First-principles data

Task: estimate the r²SCAN result for Sc3RbK2Se6 (Cm, no. 8).
Answer: heat of formation -1.86 eV/atom

Task: estimate the MGGAC result for ordered Sn0.1Ge0.3Si0.6 (I-4m2, no. 119) (under uniaxial strain of -3% in the [110] direction, other dimensions fixed).
Answer: computed band gap E_g 0.67 eV

Task: estimate the PBEsol+D3(BJ) result for AgSrSi3 (I4mm, no. 107) (+1.2% biaxial strain parallel to (110)).
Answer: DOS within ~0.2 eV of E_F 0.226 states/eV per atom, energy difference ΔE with respect to the unstrained lattice 2.273 meV/atom and average in-plane stress (σ_xx + σ_yy)/2 (tensile > 0) 1.611 GPa

Q: What does PET-OMat-S (machine-learned potential) give for Hf2SiO (P6_3/mmc, no. 194) (+1% biaxial strain parallel to (0001))?
A: The volume per atom is 14.8 A^3/atom.

Task: estimate the GGA-PBEsol result for Zn4NiCa (P-6m2, no. 187).
Answer: C33 175.9 GPa, C44 46.37 GPa, direction-averaged ω_p 5.542 eV, basal-plane Drude plasma energy ħω_p 4.905 eV, Drude plasma frequency for light polarized along c 6.636 eV and direction-averaged ρλ 11.41 10⁻¹⁶ Ω m²

Q: What does r²SCAN give for AlRh2Ta (I4/mmm, no. 139)?
A: The (ρλ)_ab is 30.25 10⁻¹⁶ Ω m² and the ρ_0 × λ (∥ c) is 15.53 10⁻¹⁶ Ω m².

Q: What does GGA-PBEsol give for Bi2O2Se (I4/mmm, no. 139) (pressure: 5 GPa) (remark: without LO-TO splitting)?
A: The highest-frequency Γ mode without LO–TO splitting is 458 1/cm.

Q: What does GGA-PBEsol give for In2Tl3Cl2Br3 (Cm, no. 8) (+2.4% biaxial strain parallel to (001))?
A: The energy difference ΔE with respect to the unstrained lattice is 2.647 meV/atom and the average in-plane stress (σ_xx + σ_yy)/2 (tensile > 0) is 0.528 GPa.

Q: What does mBEEF give for ZnCaLiF6 (P312, no. 149)?
A: The heat of formation is -2.91 eV/atom.

Task: estimate the HSE12s result for NiIrW2 (Pmm2, no. 25) (uniaxially strained by +3% along [100]).
Answer: DOS within ~0.2 eV of E_F 0.498 states/eV per atom, mean magnitude of the group velocity on the Fermi surface 5.200 10⁵ m/s and uniaxial stress (tension positive) 12.67 GPa

Q: What does r²SCAN give for WVNb (P-3m1, no. 164)?
A: The lowest q = 0 optical phonon frequency ν_opt (minus sign if imaginary) is 136.6 1/cm.

Task: estimate the GGA-PBEsol result for V2HfO4 (I4_1/amd, no. 141).
Answer: computed band gap E_g 0.52 eV

Q: What does GGA-PBEsol give for Pt4Pd3Al (I4/mmm)?
A: The heat of formation is -0.37 eV/atom.

Q: What does optB88-vdW give for CuRhScSi (F-43m, no. 216)?
A: The heat of formation is -0.55 eV/atom.

Q: What does PBE0 give for ordered In0.25Ga0.25Al0.5N (C2/m, no. 12) (pressure: 8 GPa)?
A: The lowest q = 0 optical phonon frequency ν_opt (minus sign if imaginary) is 160.2 1/cm.

Task: estimate the HSE result for ZnSr2BaSi2O8 (P-3m1, no. 164).
Answer: computed band gap E_g 6.25 eV